GaN(10-10) surface without adsorbates, recoil ejection of N from the surface, outermost N atom with 3 N-Ga bonds to the surface, recoil along the outward surface normal, 0.99 nm² cell, 0 K | r²SCAN | mean N-Ga bond length between it and the substrate before the kick: 1.86 Å | Bader partial charge on the recoil nitrogen atom before it is kicked: -1.52 e | mean partial charge from Bader analysis on the gallium attached to it before momentum transfer: 1.58 e